DFT results

Calculations on the etch step (*O)3Si(OH) + HF(g) + NH3(g) → (*O)2SiF(OH) + *OH + NH3(g) (HF breaking the Si-O back bond, with NH3 as the proton's relay) on α-quartz SiO2(10-10) with 7.6 vicinal silanols per nm² (supercell cross-section 1.31 nm²) with r2SCAN+rVV10 yield an E_HOMO (slab, before reaction, vs. vacuum) of -8.50 eV, a slab conduction band minimum (CBM) including surface states, relative to vacuum, before reaction of -2.06 eV, a position of the slab's highest occupied electronic level after the step and loss of any gaseous product (vacuum level set to zero) of -8.19 eV and a bottom of the slab's unoccupied states relative to vacuum at the end of the step, with any evolved gas removed of -1.92 eV.

Calculations on the etch step (*Si)GeBr3 + HCl(g) → *SiH + GeBr3Cl(g) (HCl breaking the last Ge-Si back bond) on hydrogen-terminated silicon (111) with one Si-H bond per top-layer atom (supercell cross-section 1.15 nm²) with r2SCAN+rVV10 (remark: its k-points omit Γ, so the gap may be too wide) yield an E_HOMO (slab, before reaction, vs. vacuum) of -5.66 eV, a slab conduction band minimum (CBM) including surface states, relative to vacuum, before reaction of -4.23 eV and a position of the slab's highest occupied electronic level after the step and loss of any gaseous product (vacuum level set to zero) of -5.05 eV.

Calculations on Sn on Al's site in alpha-AlF3 in R-3c with DD-RSH-CAM (remark: a charge may not be stable; the host's gap may be too wide; this method missed its lab check) yield a (0/+1) thermodynamic transition level above the valence band edge of 10.36 eV, a (0/+1) thermodynamic transition level below the conduction band edge of 5.16 eV, a (-1/0) thermodynamic transition level above the valence band edge of 10.42 eV and a (-1/0) thermodynamic transition level below the conduction band edge of 5.10 eV.

With RPBE//rev-vdW-DF2, we obtain for the CC(O)CCO/Mo(321) adsorption system (remark: the same calculation in rev-vdW-DF2 missed its lab check) an energy of formation from CH4(g), H2O(g) and H2(g) of 5.42 eV.

With RPBE//rev-vdW-DF2, we obtain for the reaction of Ru(PF3)5 gas with 15 HCOOH gas to form solid ruthenium, 15 CO2(g), 5 PH3(g) and 15 HF(g) (remark: this method missed its lab check, putting depositions too far uphill) a ΔE_rxn (electronic) of 4.91 eV, a reaction free energy ΔG(T = 200 °C, pi = 1 bar for each gas) of -9.23 eV, a reaction free energy ΔG(T = 300 °C, pi = 1 bar for each gas) of -11.78 eV and a reaction free energy ΔG(T = 400 °C, pi = 1 bar for each gas) of -14.34 eV.

Calculations on a B substitutional on Si in beta-silicon nitride (net charge -1 e) with DFT (r2SCAN) yield a net atomic charge from Bader analysis for one N atom 3.4 Å from the center of the defect of -2.32 e.

With DFT (PBEsol), we obtain for O impurity at the fcc Rh Σ9 (221)[1-10] symmetric tilt GB (with 1.15 solute atoms per square nanometre) (remark: the same calculation in r2SCAN missed its lab check) an E_seg at the most stable site (reference: most stable site in bulk Rh, negative = bound) of -1.23 eV.

With hybrid DFT (HSE06), we obtain for interstitial O in a-InGaZnO4 at a reduced density of 5.53 g/cm³ (at a site where it rests at charge 0 as a peroxide ion, with O bonded to Zn at 2.05 Å, Zn at 2.05 Å, Zn at 2.35 Å, and O bonded to Zn at 2.14 Å, In at 2.20 Å, In at 2.26 Å, Fermi level at the conduction band minimum, against ½O2) (remark: a learned potential made the glass; not checked against measurements, and a related check on crystals missed; a single hole may be bound too weakly; one site in one model) a formation energy of the defect in the -1 charge state of 0.28 eV.